Computed values

monoclinic BaCoS2O8 [C2/m, #12] by B3PW91 -> magnetic moment 0.2 μB/atom
InGa3PSb3 [P1] by r2SCAN meta-GGA -> lattice constant a 4.285 Å, lattice constant b 7.432 Å, lattice constant c 7.468 Å, density 5.330 g/cm³, mean distance to the nearest neighbour 2.544 Å, shortest distance between two atoms 2.423 Å
monoclinic PbGeI4 [C2/m, #12] by rVV10 -> formation energy -0.8 eV/atom
tetragonal Y-Pt-Zn compound Y5PtZn4(101) surface [P4/mmm, #123], thickness t = 3.5 Å by HSE06 hybrid DFT -> density of states within about 0.2 eV of the Fermi level 0.911 states/eV per atom